DFT results

compound, space group, theory, result, experimental value
MgMnFeO4, Imma, r²SCAN+U, V/N 10.8 Å^3/atom, -
NaLi2BiS3, P3m1, r²SCAN+rVV10, calculated band gap Eg 0.47 eV, -
alpha-PbF2, Pnma, r²SCAN, calculated band gap Eg 4.56 eV, PbF2 (phase not stated): band gap = 5.8 eV (300 K)
Sc-Ti-In compound Sc₆TiIn, P6̄m2, PBE, theoretical density 3.89 g/cm3; energy relative to the most stable decomposition products 75 meV atom⁻¹; atomization energy per atom 4.12 eV/atom; DOS at EF 1.89 per eV per atom, -
PbCl₂·2H₂O, P2₁, r²SCAN+rVV10, net spin moment 0.00 μ_B/atom, -
Co-Ni-Be compound CoNiBe₂, Fm3̄m, r²SCAN, shear modulus μ 144 GPa; Young's modulus 352 GPa, -
K2C2, I41/acd, DD-r²SCANH, calculated band gap Eg 6.64 eV, -
elpasolite F₆FeKRb₂, -, r²SCAN+U, theoretical density 3.61 g/cm3; energy relative to the most stable decomposition products -16 meV atom⁻¹, -
iron boride (FeB), I4₁/amd, LDA, enthalpy of formation -0.41 eV/atom, FeB (Pnma): formation enthalpy = -71.13 kJ/mol (298 K)
calcium silver bismuth sulfide (Ca₂Ag₃Bi₃S₈), R3̄m, HSE06, calculated direct gap Eg^dir 2.22 eV, -
zircon-type O₄SiZr, -, HSE06, net spin moment 0.00 μ_B/atom, -
CsTlBr3, Fm-3m, HSEsol, enthalpy of formation -1.22 eV/atom, -